DFT results

## Cl substituting for Ru at the Σ3 (111)[1-10] symmetric tilt grain boundary in CsCl-type RuAl, substituting for Ru 1.2 Å from the boundary plane, one solute atom per 0.62 nm²
r2SCAN results
remark: not checked against measurements
energy change on moving the solute from a substitutional site in bulk RuAl to the segregation site: -0.89 eV